DFT results

r2SCAN on HSE06 geometries predicts that a zirconium dopant on a hafnium site adjacent to an oxygen vacancy defect in ferroelectric orthorhombic HfO2 (charge +1, spin 1/2, on the O site with 3 Hf at a mean 2.10 Å, about C1 symmetry, nucleus: O with 2 Hf at 2.05 to 2.15 Å and 1 Zr at 2.12 Å, 2.12 Å from the atom with the most spin) (remark: the electron may be partly the host's own; in a test radical the isotropic part was over 25% off the all-electron value) has an isotropic hyperfine interaction with the oxygen-17 nucleus of -10.9 MHz and a ¹⁷O dipolar hyperfine coupling T (A∥ = a_iso + 2T) of -3.74 MHz.
DD-PBE0 on HSE06 geometries predicts that a sulfur dopant on an oxygen site in MgO in Fm-3m, cubic (charge +1, spin 1/2, about D2h symmetry, nucleus: O with 6 Mg at 2.08 to 2.11 Å, 5.93 Å from the atom with the most spin, mean of 2 alike) has an isotropic hyperfine interaction with the oxygen-17 nucleus of -0.77 MHz, a ¹⁷O dipolar hyperfine coupling T (A∥ = a_iso + 2T) of -1.40 MHz, an eQV_zz/h at the ¹⁷O nucleus of -0.26 MHz and a net unpaired spin inside the atomic Voronoi polyhedron of 0.007 electrons.
r2SCAN on HSE06 geometries predicts that a carbon dopant on an oxygen site adjacent to a zinc dopant on an aluminum site in α-Al2O3 (charge -1, spin 1, about C1 symmetry, nucleus: O with 3 Al at 1.82 to 1.93 Å and 1 Zn at 1.96 Å, 2.88 Å from the atom with the most spin) (remark: in a test radical the isotropic part was over 25% off the all-electron value) has an isotropic hyperfine interaction with the oxygen-17 nucleus of -15.7 MHz and a ¹⁷O dipolar hyperfine coupling T (A∥ = a_iso + 2T) of -3.18 MHz.
hybrid DFT (HSE06) gives a chlorine dopant on an oxygen site adjacent to an oxygen vacancy defect in m-ZrO2 (charge +2, spin 1/2, on the O site with 3 Zr at a mean 2.09 Å and the O site with 3 Zr at a mean 2.09 Å, about C1 symmetry, nucleus: O with 4 Zr at 2.09 to 2.27 Å, 2.09 Å from the atom with the most spin) an isotropic hyperfine interaction with the oxygen-17 nucleus of -6.71 MHz, a ¹⁷O dipolar hyperfine coupling T (A∥ = a_iso + 2T) of -1.51 MHz, an eQV_zz/h at the ¹⁷O nucleus of -0.74 MHz, a η_EFG of 0.80, a net unpaired spin inside the atomic Voronoi polyhedron of 0.010 electrons and a local s-channel spin population (PAW-sphere projection) of 0.001 electrons.
r2SCAN on HSE06 geometries gives an oxygen vacancy defect adjacent to an yttrium vacancy defect in cubic Y2O3 (charge 0, spin 1/2, on the Y site with 6 O at a mean 2.28 Å, about C1 symmetry, nucleus: O with 3 Y at 2.18 to 2.21 Å, 3.18 Å from the atom with the most spin) (remark: this charge is never the stable one; in a test radical the isotropic part was over 25% off the all-electron value) an isotropic hyperfine interaction with the oxygen-17 nucleus of -7.83 MHz and a ¹⁷O dipolar hyperfine coupling T (A∥ = a_iso + 2T) of -7.63 MHz.
DD-PBE0 on HSE06 geometries gives a lanthanum dopant on a hafnium site adjacent to a nitrogen dopant on an oxygen site in HfZrO4 in Pc, monoclinic (polar orthorhombic phase, Hf and Zr in alternate (001) planes, charge +1, spin 1/2, on the O site with 2 Hf and 2 Zr at a mean 2.19 Å, about C1 symmetry, nucleus: O with 2 Hf at 2.03 to 2.21 Å and 1 Zr at 2.13 Å, 2.64 Å from the atom with the most spin) (remark: this charge is never the stable one) an isotropic hyperfine interaction with the oxygen-17 nucleus of -5.82 MHz, a ¹⁷O dipolar hyperfine coupling T (A∥ = a_iso + 2T) of -4.68 MHz, an eQV_zz/h at the ¹⁷O nucleus of 1.78 MHz and a net unpaired spin inside the atomic Voronoi polyhedron of 0.028 electrons.
r2SCAN on HSE06 geometries predicts that an iron dopant on a gallium site adjacent to a nitrogen dopant on an oxygen site in monoclinic Ga2O3 (charge +1, spin 5/2, on the Ga site with 6 O at a mean 2.00 Å and the O site with 3 Ga at a mean 1.87 Å, about Cs symmetry, nucleus: O with 3 Ga at 1.87 to 2.09 Å and 1 Fe at 2.01 Å, 2.01 Å from the atom with the most spin) (remark: in a test radical the isotropic part was over 25% off the all-electron value) has an isotropic hyperfine interaction with the oxygen-17 nucleus of -12.2 MHz and a ¹⁷O dipolar hyperfine coupling T (A∥ = a_iso + 2T) of -3.41 MHz.